First-principles data

compound; case; method; remark; ¹¹⁵In quadrupolar coupling constant C_Q [MHz]; EFG tensor asymmetry
amorphous indium gallium zinc oxide with an atomic ratio of In:Ga:Zn = 5:1:3; "In atom (bonded to 5 O; to 6 O without the defect; 2.50 Å from the defect) at an O vacancy holding one H (charge +1; as H on metal; the missing O was bonded to 3 In and 1 Zn; nearest metals Zn at 1.8 Å, In at 2.2 Å, In at 2.3 Å, In at 2.5 Å and In at 3.6 Å)"; r2SCAN; "such values missed their lab check, which had only other elements; a learned potential made the glass"; 182; 0.61
amorphous In-Ga-Zn oxide (In:Ga:Zn = 10:1:1); In atom (bonded to 6 O at 2.05 to 2.27 Å), defect-free, quenched sample 2; r2SCAN; "such values missed their lab check, which had only other elements; a learned potential made the glass"; 106; 0.14